Formula & Space group & System & Method & Result \\
\hline
Ga6PNSb4 & C222 & - & MACE-MPA-0 (machine-learned potential) & incompressibility 58 GPa \\
Ti2NP & R3m & on the lattice of Ti2NAs & DFT-PBEsol & basal-plane ρλ 49.14 10⁻¹⁶ Ω m²; ρλ along the c-axis 47.61 10⁻¹⁶ Ω m² \\
RbH2PO3S & Cm & - & MS0 & volume 16 Å³ per atom \\
TaN2F4 & P-1 & [001] axis strained uniaxially by +3% & rVV10 & cell parameter a 3.438 Å; unit-cell edge length b 4.582 Å; c lattice constant 7.656 Å; density 3.945 g/cm3; mean NN distance 1.727 Å; minimum first-shell distance around N 1.104 Å \\